First-principles data

1. AlPO₄ (P4̄3m): DD-RSH-CAM calculated DD-RSH-CAM Eg(min. direct) − Eg(fundamental) 1.04 eV
2. ZnBeAlSi₂BN₆ (P1): DD-RSH-CAM with spin-orbit coupling calculated DD-RSH-CAM Eg(min. direct) − Eg(fundamental) 0.39 eV
3. In2Se3 (R3m): DD-RSH-CAM with spin-orbit coupling calculated DD-RSH-CAM Eg(min. direct) − Eg(fundamental) 0.05 eV
4. NaScGeS₄ (Pnma): DD-RSH-CAM with spin-orbit coupling calculated DD-RSH-CAM Eg(min. direct) − Eg(fundamental) 0.08 eV